Computed values

Compound & Space group & Case & Theory & Result \\
\hline
Ba2LaRhO6 & Fm-3m & - & r2SCAN & average on-site plus induced spin moment μ$_{s}$ per Rh 1.99 μ_B \\
Ru$_{2}$Sr$_{5}$N$_{7}$ & P-1, No. 2 & - & r2SCAN shifted to the HSE06 gap & calculated excess of the optical onset over the energy gap 0.07 eV; photon energy at which the direct absorption coefficient reaches 10 μm⁻¹ 1.60 eV; optical absorption coefficient for vertical transitions at a wavelength of 589 nm 21 per μm; ideal solar conversion efficiency of a 0.5 micron thick PV cell without phonon-assisted absorption 30.8 % \\
ZnBa$_{2}$Ge$_{2}$ & C2/m, No. 12 & - & r2SCAN & occupation n_5p per Ba atom 6.0; DOS-weighted average of E − E$_{F}$ over occupied Ba 5p states -14.01 eV; occupation n_3d per Zn atom 10; DOS-weighted average of E − E$_{F}$ over occupied Zn 3d states -7.69 eV; occupation n_4s per Ge atom 1.7; DOS-weighted average of E − E$_{F}$ over occupied Ge 4s states -8.22 eV \\
SnAuBaTe$_{3}$ & P2$_{1}$/m, No. 11 & - & r2SCAN+rVV10 & principal EFG component V$_{zz}$ at the Ba site -4.01 ×10²¹ V/m²; Ba-site field-gradient asymmetry parameter 0.09; magnitude of the Ba quadrupole coupling constant 22.9 MHz; highest nuclear quadrupole resonance frequency of barium 11.5 MHz; principal EFG component V$_{zz}$ at the Sn site -3.60 ×10²¹ V/m²; Sn-site field-gradient asymmetry parameter 0.54 \\
TiZn3Ga3 & R-3m & - & r2SCAN & average interband contribution to Im(ε) in the 800–2500 nm range 31 \\
NH4MnAs3S6 & R3 & - & r2SCAN shifted to the HSE06 gap & photon energy at which the direct absorption coefficient reaches 1 μm⁻¹ 2.94 eV; calculated excess of the optical onset over the energy gap 0.04 eV; photon energy at which the direct absorption coefficient reaches 10 μm⁻¹ 3.08 eV; optical absorption coefficient for vertical transitions at a wavelength of 589 nm 0.00 per μm; ideal solar conversion efficiency of a 0.5 micron thick PV cell without phonon-assisted absorption 5.2 % \\
gadolinium ferroborate & P3$_{1}$21, No. 152 & - & r2SCAN+U & calculated direct band gap 2.69 eV \\
Zn$_{4}$Mg$_{2}$Y & Immm, No. 71 & - & r2SCAN & interband ε$_{2}$ at 3 eV 11; interband ε$_{2}$ at 5 eV 4.3 \\
SnAgPtRh & F-43m, No. 216 & tin-119 Mössbauer spectra & r2SCAN & isomeric shift of Sn referred to CaSnO$_{3}$ or SnO$_{2}$ 1.29 mm/s; Mössbauer quadrupole splitting of tin 0.00 mm/s \\
Al$_{3}$GaSr & I4mm, No. 107 & - & r2SCAN & elastic constant C$_{11}$ 101 GPa; elastic constant C$_{12}$ 34.5 GPa; elastic constant C$_{13}$ 33.7 GPa; elastic constant C$_{33}$ 129 GPa; elastic constant C$_{44}$ 37.3 GPa; elastic constant C$_{66}$ 38.5 GPa \\
TaTlSe$_{3}$ & Pnma, No. 62 & - & r2SCAN+rVV10 & formation energy relative to the convex hull 0.0 meV/atom; cohesive energy (E$_{coh}$) 4.52 eV per atom; mass density 8.05 g/cm³; SOC-corrected formation energy -0.734 eV per atom \\
C$_{15}$H$_{17}$N$_{3}$O$_{3}$ & P-1, No. 2 & - & r2SCAN+rVV10 & shortest H–N distance 1.03 Å; shortest C–H distance 1.08 Å; shortest C–O distance 1.23 Å; shortest C–N distance 1.33 Å; C–C nearest-neighbor distance 1.39 Å \\
PtPd$_{6}$Ge & Cmmm, No. 65 & - & r2SCAN & shortest Pd–Ge distance 2.52 Å; shortest Pd–Pt distance 2.70 Å; Pd–Pd nearest-neighbor distance 2.71 Å \\
Zn$_{3}$NiSc$_{2}$ & R-3m, No. 166 & - & r2SCAN & modulus of rigidity (G) 57.9 GPa; Young's modulus 147 GPa; Poisson ratio 0.27; mass density 6.09 g/cm³; bulk modulus (K) 106 GPa; Ranganathan–Ostoja-Starzewski anisotropy index 0.24 \\
ZnCu$_{4}$Zr$_{5}$ & P4/mmm, No. 123 & - & r2SCAN & shortest Zr–Cu distance 2.80 Å; shortest Zr–Zn distance 2.87 Å \\
Sn$_{3}$Sc$_{5}$Se & P6$_{3}$/mcm, No. 193 & - & r2SCAN & CIE 1976 lightness 75; CIE 1976 a* coordinate 1; b* 4; C*$_{ab}$ 4 \\
Ir$_{3}$RuY$_{4}$ & P4/mmm, No. 123 & - & r2SCAN & hyperbolic bandwidth 0.00 eV; average interband contribution to Im(ε) in the 800–2500 nm range 44 \\
SnZnCu$_{4}$La$_{2}$ & P-3m1, No. 164 & - & r2SCAN & shortest Cu–Zn distance 2.59 Å; shortest Cu–Sn distance 2.64 Å; shortest La–Cu distance 2.85 Å \\
FeZnBa$_{2}$O$_{6}$ & Fm-3m, No. 225 & - & r2SCAN+U & highest nuclear quadrupole resonance frequency of oxygen 2.12 MHz \\
C$_{15}$H$_{15}$FN$_{2}$O$_{2}$ & P-1, No. 2 & - & HSE06 & calculated band gap 4.32 eV \\
Zn$_{5}$AuAg & P4/mmm, No. 123 & - & r2SCAN & average Bader charge of Ag -0.46 e; average Bader charge of Au -0.85 e; average Bader charge of Zn 0.26 e \\
Np$_{2}$CdRb$_{3}$O$_{9}$ & P3m1, No. 156 & - & r2SCAN+U & average Bader charge of Rb 0.86 e; average Bader charge of Cd 1.39 e; average Bader charge of Np 2.86 e; average Bader charge of O -1.07 e \\
PtAuF6 & C2/c & - & r2SCAN & shortest Pt–F distance 1.93 Å; shortest Au–F distance 2.14 Å \\
NiMgPbF$_{6}$ & P-31c, No. 163 & - & HSE06 & largest unsigned sphere-projected magnetic moment among nickel sites 1.76 μ_B \\
Mn$_{2}$GeS$_{4}$ & Pnma, No. 62 & - & r2SCAN shifted to the HSE06 gap & calculated excess of the optical onset over the energy gap 0.48 eV; photon energy at which the direct absorption coefficient reaches 10 μm⁻¹ 3.31 eV; optical absorption coefficient for vertical transitions at a wavelength of 589 nm 0.00 per μm; ideal solar conversion efficiency of a 0.5 micron thick PV cell without phonon-assisted absorption 8.6 % \\
CsMnSn3O8 & P1 & - & r2SCAN+U & total magnetic moment per atom 0.00 μB/atom \\
CeRu2Al10 & Cmcm & - & r2SCAN & average interband contribution to Im(ε) in the 800–2500 nm range 36 \\
Ag4Te3 & Fd-3m & - & r2SCAN+rVV10 & formation energy 0.06 eV per atom \\
MgMnGeO4 & Pnma & - & r2SCAN+U & m*$_{DOS}$ (electrons) 0.38 m_e; effective DOS N$_{c}$ (T = 300 K) 5.9e+18 per cm³; splitting between the lowest CB and the next like-spin CB 1.40 eV; effective mass of a hole (m*$_{h}$) 22 m_e; valence-band density-of-states effective mass 24 m_e; valence-band effective DOS at 300 K 3e+21 per cm³ \\
NiZnSi$_{2}$O$_{6}$ & C2/c, No. 15 & - & r2SCAN+U & average volume per atom 10.8 Å3/atom \\
Zn$_{3}$Cr$_{4}$Ta$_{2}$N$_{3}$ & C2/c, No. 15 & - & r2SCAN & total magnetic moment per atom 0.00 μB/atom \\
SrSn4Te6 & P1 & - & r2SCAN+rVV10 & principal EFG component V$_{zz}$ at the Sr site 4.23 ×10²¹ V/m²; Sr-site field-gradient asymmetry parameter 0.43; magnitude of the Sr quadrupole coupling constant 31.2 MHz; highest nuclear quadrupole resonance frequency of strontium 5.13 MHz \\